{"compound": "CHgNb2(0001)", "space_group": "P-3m1", "method": "r2SCAN", "r2SCAN E_ads(H2O, molecular) [eV]": -0.21}
{"compound": "AuCa2Ni(001)", "space_group": "P-1", "system": "no spin", "method": "r2SCAN", "work function [eV]": 2.5}
{"compound": "MoS6W2", "space_group": "Cmcm", "method": "r2SCAN+D4", "volumetric mass density [g/cm3]": 6.65, "decomposition energy ΔEd (compound minus competing phases) [meV atom⁻¹]": -3}
{"compound": "Tm6AgTe2", "space_group": "P-62m", "method": "PBEsol", "volumetric mass density [g/cm3]": 10.09, "decomposition energy ΔEd (compound minus competing phases) [meV atom⁻¹]": 8, "density of states at the Fermi level [per eV per atom]": 1.04}
{"compound": "PbS", "space_group": "Pnma", "method": "HSE06+D3", "formation energy per atom [eV/atom]": -0.6, "experimental value": "PbS (Fm-3m): formation enthalpy -100.42 kJ/mol (298.15 K)"}
{"compound": "LiNbO3-type FeO3Sc", "method": "PBEsol", "formation energy per atom [eV/atom]": -2.4}
{"compound": "AsPtRh", "space_group": "Fm-3m", "method": "r2SCAN+rVV10", "net spin moment [μB per atom]": 0.0}
{"compound": "BCMoNZr2", "space_group": "Cmcm", "method": "r2SCAN", "bulk modulus B [GPa]": 267}
{"compound": "InGaN2", "space_group": "I-42d", "method": "r2SCAN", "volumetric mass density [g/cm3]": 6.62, "decomposition energy ΔEd (compound minus competing phases) [meV atom⁻¹]": 33, "atomization energy per atom [eV/atom]": 4.05}
{"compound": "HgMo4Pd", "space_group": "Pmma", "method": "r2SCAN", "volumetric mass density [g/cm3]": 11.77, "atomization energy per atom [eV/atom]": 4.45, "density of states at the Fermi level [per eV per atom]": 0.621}
{"compound": "Sr4Al6O13", "space_group": "I-43m", "method": "HSE06", "calculated smallest direct gap [eV]": 4.93}
{"compound": "N5NbTi3", "space_group": "Cmcm", "method": "r2SCAN", "average volume per atom [Å^3/atom]": 10}